Formula	Symmetry	System	Method	Remark	Result	experimental value
Al5Ag	C2/m, monoclinic	(100) face, 7.0 Å film	optB86b-vdW	-	work function 4.09 eV	-
LiZn3SbO6	R-3c	Pt substituting for Li, 1 in 4	DFT (PBEsol)	-	substitution energy 6.34 eV	-
ordered Cd0.5Zn0.5Se	R3m, rhombohedral	(11-20) face, 8.4 Å film	revPBE+D3(BJ)	doubtful: it includes the strain energy of another functional's geometry	surface energy 0.52 J/m2	-
ordered Mg0.5Zn0.5Te	P3m1, trigonal	-	PET-OMat-S (machine-learned potential)	-	formation energy -0.66 eV/atom	-
carobbiite (KF)	-	(001) face, 21.3 Å film	HSE06 hybrid DFT	-	calculated band gap 6.74 eV	bulk KF (Fm-3m): band gap 11.0 eV
HfSe2	-	2D slab	DFT (PBEsol)	-	ionization energy 5.46 eV	-
Sn2GeSi2CN8	Pm	-	DFT (PBE)	doubtful: the cell and its end members may not have kept one structure	energy of mixing from Sn2GeSi3N8 and Sn2GeC3N8 in the Pm structure -4.703 meV/atom	-
NiCoRu	P2_1/m, monoclinic	(010) face, 6.4 Å film	DFT (PBEsol)	-	density of states within about 0.2 eV of the Fermi level 1.529 states/eV per atom; spin polarisation near the Fermi level -7.06 %; largest spin moment on one atom 1.623 μB	-
AlB2N2P	Cm, monoclinic	-	r²SCAN+rVV10	-	formation energy -0.61 eV/atom	-
ordered InAs0.75P0.25	P-43m, cubic	-	DFT-LDA	doubtful: it includes the strain energy of another functional's geometry	formation energy -0.17 eV/atom	-
ordered In0.5Ga0.5P0.5As0.5	Pm, monoclinic	(010) face, 14.2 Å film	DFT (PBE)	-	calculated band gap 1.06 eV	-
Al5BN6	R3, rhombohedral	indium replacing aluminum (site 3 of 3), 1 in 20	HSE06@PBE	-	calculated widest gap near the Fermi level 5.199 eV; calculated gap between filled and empty levels 5.199 eV	-